{"formula": "V2Mo2S4Te3Se", "sg": "Pm", "xc": "rev-vdW-DF2", "magnetic moment [μB per atom]": 0.12}
{"formula": "BaSrRu₂O₆(100)", "sg": "I4̄2m", "case": "5.6 Å thick film", "xc": "DFT-r2SCAN", "magnetic moment [μB per atom]": 0.40}